DFT results

According to HSE06, H_i in amorphous InGaZnO₄ generated with a cooling rate of 270 K/ps (4-site mean, nearest metal neighbours of the hydroxyl O: 1 In, 1 Ga) (remark: a learned potential made the glass; not checked against measurements) has a lowest barrier for a single proton hop to another O in the +1 charge state of 0.82 eV.